Computed values

cubic InP (space group F-43m), phosphorus self-interstitial, N↑ − N↓ equivalent to 0 μB at q = +1 and 1 μB at q = 0 | HSE (remark: such energies were too low in their lab check) | vertical photoionization energy (electron release from charge 0): 1.17 eV | vertical emission energy if radiative (hole capture at charge 0): 0.18 eV
CuAl$_2$ (space group I4/mcm), randomly distributed Zn_Al substitutional defects, concentration 9% on the aluminum sublattice, 6.2 per 100 sites overall | r²SCAN on PBEsol geometries | density of states at the Fermi level: 0.33 states/(eV atom)
rock salt ZnO with Se on 4.17% of the anion sites, stress-free, Zn48O46Se2 cell | HSE06 on r²SCAN+rVV10 geometries (remark: this method missed its lab check) | theoretical band gap (counting any defect levels): 2.35 eV
aqueous [Hf(C$_4$H$_3$O$_5$)(OH)$_3$]²⁻ ion, distorted octahedral, singlet, ligand bound by 1 alcohol O and 2 carboxyl O; ligand, in any protonation state: L-malate | ωB97M-V/SMD//B3LYP-D4 with no outer waters | HOMO energy: -9.241 eV | LUMO energy (may be a diffuse state): 0.893 eV | continuum solvation energy: -785.8 kJ/mol | dipole moment (about the center of mass): 6.14 D
MoN (space group Pnma), vacancy-mediated iridium diffusion, on the Mo site, paired with a V_Mo, axes b < c < a | optB86b-vdW on r²SCAN geometries (remark: the same calculation in r2SCAN missed its lab check; the perfect host can distort, which makes this less sure) | activation energy of diffusion at a fixed vacancy concentration: 2.48 eV
AuAl$_2$ (space group Fm-3m), antimony incorporated on the aluminum sublattice, element-rich limits at μ$_i$ = μ$_i$(pure element) or where a vacancy formation energy reaches zero, other compounds neglected | PBEsol on r²SCAN geometries (remark: not checked against measurements) | solution energy (Au-rich, Sb from bulk Sb): 0.56 eV | solution energy (Al-rich, Sb from bulk Sb): 1.24 eV
carbon interstitial close to the amorphous Al$_2$O$_3$/amorphous InGa$_3$Zn$_2$O$_8$ interface, 0.8 Å into the amorphous InGa3Zn2O8 from interface 2, bonded to 1 Ga + 2 O at charge +2, bonded to 1 Ga + 1 In + 1 O at charge 0, Fermi level at the VBM of amorphous InGa3Zn2O8, against graphite | HISS (remark: one site in one model; not checked against measurements) | formation energy (charge +1): -0.22 eV | formation energy (charge 0): 3.34 eV
a-In–Ga–Zn–O with cation ratio In:Ga:Zn = 1:4:1, O atom (neighbours Ga at 1.85 Å (which has 4 O), Ga at 1.87 Å (4 O), In at 2.28 Å (6 O); 2.49 Å from the defect) at an O vacancy (charge 0; the missing O was bonded to 2 Ga and 1 Zn; nearest metals Ga at 1.6 Å, Zn at 1.7 Å, Ga at 2.2 Å, Ga at 2.6 Å and In at 3.3 Å), broadening of 1 eV, energy axis shifted so the ZnO peak matches experiment | r²SCAN with half a core hole (remark: not checked against measurements; a learned potential made the glass) | peak cross-section of the O K-edge absorption (1st of 4 peaks): 1.34 Mb | peak cross-section of the O K-edge absorption (2nd of 4 peaks): 0.85 Mb | peak cross-section of the O K-edge absorption (3rd of 4 peaks): 0.75 Mb | peak cross-section of the O K-edge absorption (4th of 4 peaks): 0.63 Mb
N$_2$H$_4$ adsorbed on CH$_2$CHCH$_2$-precovered Ir(111) with 2.9 CH$_2$CHCH$_2$ per nm², cell cross-section 1.03 nm^2 | r²SCAN+rVV10//rev-vdW-DF2 (remark: the same calculation in rev-vdW-DF2 missed its lab check on clean surfaces) | adsorption energy (negative if bound): -1.33 eV | change in adsorption energy from the clean surface (positive if weaker): 0.67 eV
hydroxylated monoclinic HfO$_2$(-111) with 2.3 terminal and 2.3 bridging OH/nm², reaction O-H* + Ga(NMe2)3 → O-Ga(NMe2)2* + HNMe2 (first ligand exchange), periodic surface cell, 1.31 nm² | r²SCAN+rVV10 (remark: the reference surface relaxed to a lower form; the surface rearranged as it relaxed) | length of the new Ga-O bond in the product: 1.93 Å
cluster of 5 zinc atoms on an octahedrally coordinated (1T) PtSe$_2$ monolayer, most stable configuration found, no reaction with the surface | rev-vdW-DF2 (remark: the same calculation in r2SCAN+rVV10 missed its lab check; the flat form isn't level) | binding energy per atom against isolated adatoms (positive if bound): 0.23 eV | energy to detach one atom as an isolated adatom: 0.44 eV | energy per atom relative to the bulk metal: 0.69 eV | binding energy per atom against free atoms (positive if bound): 0.42 eV | energy to split into adsorbed clusters of 3 and 2 atoms: 0.62 eV
pristine palladium (111) substrate, C atom (bonded to 3 H and N; one of 6 alike) of intact adsorbed HfCp(NMe2)3, surface coverage 0.95 nm⁻² | PBEsol ΔSCF on r²SCAN+rVV10 geometries (remark: its lab check passed, but had no case like this) | core-level C 1s binding energy (from the Fermi level, calibrated to one measured line): 285.23 eV
gas-phase ligand exchange Pt(acac)2 + AlI3 → Pt(acac)I + Al(acac)I2, acac: acetylacetonate | ωB97X-D3(BJ) | activation entropy at 298 K and 1 bar (from separated reactants, singlet path): -195.4 J/(mol K) | zero-point contribution to the activation enthalpy (from separated reactants, singlet path): 1.1 kJ/mol
H-decorated B_Si near the (001) Si–HfO$_2$ interface, in the silicon, 8.6 Å away from interface 1 with HfO$_2$, top (001) face | HSE (remark: one site in one model; not checked against measurements) | binding energy (positive if bound) relative to a free H atom (charge -1 before and after): 1.02 eV | binding energy (positive if bound) relative to a free H atom (Fermi level at the VBM of Si): 2.34 eV | binding energy (positive if bound) relative to a free H atom (Fermi level at mid-gap of Si): 1.78 eV | binding energy (positive if bound) relative to a free H atom (Fermi level at the CBM of Si): 1.21 eV
diamond cubic Si (space group Fd-3m), B on Si's site next to interstitial Ni, charge 0, spin 1/2, about Cs symmetry, nucleus: Si with 1 B at 2.17 Å, 3 Si at 2.38 to 2.42 Å and 1 Ni at 2.54 Å, 2.54 Å from the atom with the most spin | DD-PBE0 on HSE06 geometries (remark: another electronic state than HSE06's) | net spin on the atom (in its Voronoi cell): 0.019 electrons
Sn(CH$_3$)$_4$ + PH$_3$ → Sn(CH$_3$)$_3$(PH$_2$) + CH$_4$ (gas-phase protonolysis) | transition-state theory with Eckart tunneling on ωB97M-V//ωB97X-D3(BJ) (remark: this method missed its lab check on rates) | log10 of the reaction probability per collision (100 °C, high-pressure limit): -35.8 | log10 of the reaction probability per collision (200 °C, high-pressure limit): -29.1 | log10 of the reaction probability per collision (300 °C, high-pressure limit): -24.6 | log10 of the reaction probability per collision (400 °C, high-pressure limit): -21.4
α-cristobalite SiO$_2$(101) at a hydroxyl coverage of 4.9 nm⁻² (one OH per silanol Si), reaction Sn-O-H* + LaCp3 → Sn-O-La(C5H5)2* + CpH (next cycle's ligand exchange; following O-H* + SnCl4 → O-SnCl3* + HCl and then O-SnCl3* + H2O → O-SnCl2(OH)* + HCl and then O-SnCl2(OH)* + H2O → O-SnCl(OH)2* + HCl and then O-SnCl(OH)2* + H2O → O-Sn(OH)3* + HCl; the grafted Sn is bonded to one O and one OH of the surface), slab area 1.63 nm² per cell | r²SCAN+rVV10 (remark: the starting surface has a lower form) | zero-point correction to the activation barrier (from the adsorbed state): -0.13 eV | zero-point correction to the transition-state energy (relative to the separated reactants): -0.10 eV | zero-point correction to the adsorption energy before reaction: 0.03 eV | zero-point correction to the reaction energy (from the separated reactants to the separated products): -0.02 eV
AlN (space group F-43m), cleavage on the (110) plane, cut between atomic planes 1.54 Å apart, with Al and N outermost on both sides | HSE06 on r²SCAN geometries (remark: not checked against measurements) | relaxed work of separation (both faces together, in the 1×1 cell): 4.89 J/m²
the aqueous reaction Si(OH)3(SiH2CH3) + H2O2 → Si(OH)3(OSiH2CH3) + H2O, undissociated molecules at 1 mol/L in pure water, no explicit solvent | PBE0-D3(BJ)/SMD//B3LYP-D4 (remark: checked against only a few measurements) | Gibbs energy of reaction at 25 °C: -533.7 kJ/mol
(111)-oriented polar orthorhombic HfO$_2$ (space group Pca2_1) between short-circuited (0001)-oriented ruthenium electrodes, 6 cation planes thick, hcp Ru strained to fit the film, abrupt single-domain model, polarization counted from cubic fluorite, with 1/2 N added for each outermost cation at its top interface, polarized toward the top interface, at the interface that the polarization points away from | r²SCAN+rVV10 (remark: not checked against measurements) | distance from the film's outermost cations to the electrode's first plane: 2.90 Å | buckling of the electrode's first plane: 0.14 Å | Bader charge of the nearer half of the electrode: 1.36 e/nm² | mean Bader charge of the film's outermost O: -1.24 e | greatest height of the film's O beyond its outermost cations: 0.99 Å
gas-phase dissociation LaH(iPr)2 → La(iPr)2 + H | r²SCAN-D4//ωB97X-D3(BJ) (remark: not checked against measurements) | bond dissociation energy at 0 K: 2.87 eV
Al$_2$O$_3$(0001) (α phase, clean surface), F atom (bonded to S, and to Al of the surface) of intact adsorbed SF4, surface coverage 0.73 nm⁻² | HSE06 ΔSCF on r²SCAN+rVV10 geometries (remark: not checked against measurements; partly dissociated, with a bond stretched by over 18%; at best metastable, as a reacted form is lower; less sure, as electrons probably drifted into a level that the hole pulls down) | core-level F 1s binding-energy shift (relative to F bonded to S in gaseous SF4, 1.66 Å from its heavy neighbour): 0.04 eV
bare Ti(0001), ordered monolayer of the phosphonic acid C10H6F17O3P (R-PO(OH)2 → RPO3H* + ½ H2, R = 1H,1H,2H,2H-perfluorodecyl), 2.25 molecules per nm², 1 per cell | BEEF-vdW on rev-vdW-DF2 geometries (remark: not checked against measurements; r2SCAN+rVV10's magnetism here may be an artefact) | work function of the uncoated surface: 4.53 eV
wurtzite GaN, manganese incorporated on the gallium sublattice paired with fluorine incorporated on the nitrogen sublattice, charge +2, spin 2, about Cs symmetry, nucleus: Ga with 4 N at 1.93 to 1.98 Å, 3.13 Å from the atom with the most spin, mean of 2 alike | PBEsol on HSE06 geometries | quadrupole coupling eQVzz/h of ⁶⁹Ga: 13.0 MHz | net spin on the atom (in its Voronoi cell): 0.005 electrons